Formula & Space group & Case & Functional & Remark & Formation energy per atom [eV/atom] \\
\hline
La2Ir2Zn & Immm & - & SevenNet-0 (machine-learned potential) & - & -0.68 \\
tetragonal ZrNiAuSi2 & I-4m2 & - & rSCAN & doubtful: it includes the strain energy of another functional's geometry & -0.53 \\
monoclinic Zr2TeSeS2 & Pm & periodic 1/1 multilayer & rev-vdW-DF2 & - & -1.41 \\
tetragonal Pd2AgZn & P4/mmm & - & DFT-LDA & doubtful: it includes the strain energy of another functional's geometry & -0.33 \\
trigonal Sr2Ag2PBi & P3m1 & - & hybrid DFT (HSE06) & doubtful: it includes the strain energy of another functional's geometry & -0.70 \\
monoclinic Nb2V2CrMoAl2 & Pm & periodic 1/1 multilayer & DFT (r2SCAN) & doubtful & -0.13 \\
tetragonal FeIr2Co & P4/mmm & - & DFT (PBEsol) & - & -0.02 \\
SrEuCa2Mg2P2As2 & Cm & 1 + 1 superlattice & DFT (PBEsol) & - & -1.10 \\